First-principles data

With r2SCAN+rVV10 with HSE06 band edges, we obtain for monolayer MoSe2/IrO2 (110) (remark: this method failed a lab check: a barrier's change between two contacts, against spectra) an electron barrier height of 1.47 eV and a hole barrier height of 0.331 eV. Calculations on cubic BAs (110) with a tetragonal MoO2 (100) overlayer with r2SCAN+rVV10 with HSE06 band edges (remark: this method failed a lab check: a barrier's change between two metals on one substrate) yield an electron barrier height of 1.41 eV and a hole barrier height of 0.345 eV.